r2SCAN run on C1 W1 (#187), N trapped at a vacancy of W, N next to 5 W and 1 C, host C displaced off the lattice sites finished: shortest N-W distance = 2.12 Å, shortest N-C distance = 2.75 Å, distance of N from the nearest ideal C site (a vacated one) = 0.11 Å, distance of N from the nearest vacated W site = 2.3 Å